crystal	symmetry	system	functional	result
cadmium zinc oxide CdZn2O3	No. 8	+1% axial strain in the [010] direction	DFT-PBEsol	d_max from Zn to its first coordination shell 2.037 angstrom; average Poisson strain -0.380 %
cadmium zinc telluride Cd4ZnTe5	No. 8	under biaxial strain of -1.5% in the (001) plane	DFT-PBEsol	d_max from Zn to its first coordination shell 2.650 angstrom; out-of-plane strain normal to (001) 1.676 %
Ba2ZnSb2	Ibam	+0.5% biaxial strain in the (001) plane	DFT-PBEsol	d_max from Zn to its first coordination shell 2.759 angstrom; out-of-plane strain normal to (001) -0.209 %
beryllium zinc telluride BeZn3Te4	No. 8	+1% axial strain in the [001] direction	DFT-PBE	d_max from Zn to its first coordination shell 2.690 angstrom; average Poisson strain -0.251 %
scandium zinc indium oxide Sc3Zn2InO8	No. 8	under biaxial strain of +1.5% in the (010) plane	DFT-PBE	d_max from Zn to its first coordination shell 2.089 angstrom; out-of-plane strain normal to (010) -1.364 %
zinc manganese telluride ZnMnTe2	No. 47	under biaxial strain of +0.75% in the (010) plane	DFT-PBEsol	d_max from Zn to its first coordination shell 2.858 angstrom; out-of-plane strain normal to (010) -0.610 %
Fe6ZnSi	P2/m	-0.8% uniaxial strain along [100]	DFT-PBE	d_max from Zn to its first coordination shell 3.026 angstrom; average Poisson strain 0.156 %
cadmium zinc telluride Cd2ZnTe3	No. 36	-	DFT-PBEsol	d_max from Zn to its first coordination shell 2.660 angstrom